Calculated properties

When a (11-20) slab of ZrSiC2 (space group R3m, rhombohedral) (9.9 Å film) is calculated with PET-OMAD-S (machine-learned potential), the surface formation energy is 1.24 J/m². We ran PBEsol on a (11-20) slab of CoCu3 (space group R-3m, rhombohedral) (6.2 Å film) and found that its surface formation energy is 2.13 J/m². When a (110) slab of SiSe2 (space group I-42d, tetragonal) (10.6 Å film) is calculated with LDA (remark: doubtful: it includes the strain energy of another functional's geometry), the surface formation energy is 0.64 J/m². When a (010) slab of Ga2AlAs2Sb (space group Imm2, orthorhombic) (10.3 Å film) is calculated with LAK (remark: doubtful: it includes the strain energy of another functional's geometry), the surface formation energy is 0.66 J/m². When the (110) surface of La2Co3 (space group Cmce) (8.5 Å film) is calculated with PET-OMat-S (machine-learned potential), the surface formation energy is 0.93 J/m². We ran PBEsol on a (0001) slab of Lu (space group P63/mmc, hexagonal) (21.9 Å film) (remark: doubtful: it includes the strain energy of another functional's geometry) and found that its surface formation energy is 1.29 J/m². When a (11-20) slab of Ni2AuIn2 (space group P3m1, trigonal) (4.3 Å film) is calculated with PBEsol, the surface formation energy is 1.13 J/m². We ran PBE on the (11-20) surface of delta-WN (space group P-6m2) (11.5 Å film) and found that its surface formation energy is 1.65 J/m². We ran PBE on the (110) surface of TiPtSi (space group F-43m) (8.3 Å film) and found that its surface formation energy is 2.05 J/m². We ran PBE on the (11-20) surface of CuPt-ordered InGaP2 (space group R3m) (6.1 Å film) and found that its surface formation energy is 0.64 J/m². We ran EAM (force field) on a (010) slab of WMo (space group Cmmm, orthorhombic) (11.1 Å film) and found that its surface formation energy is 2.38 J/m². When a (11-20) slab of FePd (space group R-3m, rhombohedral) (6.8 Å film) is calculated with PBE, the surface formation energy is 1.68 J/m². Measurements on HfC (phase not stated) find a mean surface energy of 1.825 J/m² (1773 K, multiphase equilibrium). When a (001) slab of NaCl-type HfC (9.2 Å film) is calculated with PBEsol, the surface formation energy is 2.00 J/m². We ran LDA on a (010) slab of Fe2CoNi (space group Cm, monoclinic) (5.0 Å film) (remark: doubtful: it includes the strain energy of another functional's geometry) and found that its surface formation energy is 3.20 J/m². When a (11-20) slab of HfZr (space group P-6m2, hexagonal) (9.5 Å film) is calculated with PET-MAD-S 1.6 (machine-learned potential), the surface formation energy is 1.97 J/m². When the (001) surface of Fe2NiO3 (space group I4/mmm) (13.0 Å film) is calculated with PBE, the surface formation energy is 0.11 J/m². When a (001) slab of GeSi3O8 (space group Immm, orthorhombic) (9.1 Å film) is calculated with PBE+D3(BJ) (remark: doubtful: it includes the strain energy of another functional's geometry), the surface formation energy is 1.62 J/m². When a (10-10) slab of YAgSi (space group P-62m, hexagonal) (6.0 Å film) is calculated with MACE-MPA-0 (machine-learned potential), the surface formation energy is 1.43 J/m². We ran PBEsol on a (110) slab of TiWCr2C2 (space group P4mm, tetragonal) (8.5 Å film) (remark: doubtful) and found that its surface formation energy is 2.27 J/m². When a (110) slab of CsSc3Au2Te6 (space group C2/m, monoclinic) (12.0 Å film) is calculated with optB88-vdW (remark: doubtful: it includes the strain energy of another functional's geometry), the surface formation energy is 0.43 J/m². When a (110) slab of Sn2F3I (space group Cmcm, orthorhombic) (12.2 Å film) is calculated with PBEsol, the surface formation energy is 0.18 J/m². We ran LDA on a (101) slab of PdPb2 (space group I4/mcm, tetragonal) (4.5 Å film) (remark: doubtful: it includes the strain energy of another functional's geometry) and found that its surface formation energy is 0.80 J/m². We ran rSCAN on the (11-20) surface of AlB2-type TaB2 (space group P6/mmm) (6.2 Å film) (remark: doubtful: it includes the strain energy of another functional's geometry) and found that its surface formation energy is 2.38 J/m². We ran revPBE on the (001) surface of NaBiO2 (space group C2/c) (7.2 Å film) (remark: doubtful: it includes the strain energy of another functional's geometry) and found that its surface formation energy is 0.33 J/m².